First-principles data

At the PBE level, a sheet of Pb6SnGeI16 shows a ΔE_mix vs. isostructural 2D Pb₃SnI₈ and 2D Pb₃GeI₈ of -0.093 meV/atom.